{"formula": "ScMnCo4", "sg": "F-43m", "xc": "r2SCAN meta-GGA", "ρ_calc [g/cm3]": 7.181, "average nearest-neighbor distance [angstrom]": 2.527, "a-axis length [angstrom]": 6.771, "mean Co–neighbor distance (6 nearest neighbors) [angstrom]": 2.394}
{"formula": "ZrRu₂Si₂", "sg": "#139", "xc": "PET-OMat-S (machine-learned potential)", "G_Hill [GPa]": 77.76, "VRH-averaged elastic modulus E [GPa]": 204.7, "elastic constant C11 [GPa]": 292.2, "elastic constant C12 [GPa]": 133.2, "elastic constant C13 [GPa]": 134.4, "elastic constant C33 [GPa]": 283.6}
{"formula": "Na₂In₂SiGe₃O₁₂", "sg": "#1", "xc": "HISS+SOC", "calculated minimum vertical band gap [eV]": 5.884}
{"formula": "V3B4", "sg": "Immm", "xc": "PET-OMAD-S (machine-learned potential)", "ΔEf [eV atom⁻¹]": -0.88, "expt.": "formation enthalpy -486.6 kJ/mol (298 K)"}